| Compound | Symmetry | System | Method | Remark | Substitution energy [eV] |
|---|---|---|---|---|---|
| ilmenite nickel(II) titanate | R-3, no. 148 | titanium-site lanthanum, 1 in every 8 substituted | r2SCAN+rVV10 | not the ground state | 2.52 |